DFT results

B2H6 adsorbate on a clean RuAl(110) substrate (molecular adsorbate, areal density 1.00 nm⁻²) was studied in vdW-DF2 (remark: at best metastable, as a reacted form is lower in r2SCAN+rVV10), where its d_min(H_ads-Ru_surf) equals 1.96 Å.